1. LuCo (I41/amd), (100) surface: DFT (r2SCAN) work function 3.4 eV
2. Zn2SnSb2 (510) (#12): r2SCAN+rVV10 work function 4.2 eV
3. AcNi2Ge (10-14) (#166), no spin: DFT (r2SCAN) work function 3.1 eV
4. SnGeTe3 (0001) (#162): r2SCAN+rVV10 work function 4.9 eV
5. TaFe2 (100) (#227): DFT (r2SCAN) work function 4.2 eV
6. Os3CuAl6 (111) (#123): DFT (r2SCAN) work function 4.7 eV
7. WRe3 (102) (#131): DFT (r2SCAN) work function 4.7 eV
8. Mn2CoGa (111) (#123): DFT (r2SCAN) work function 4.5 eV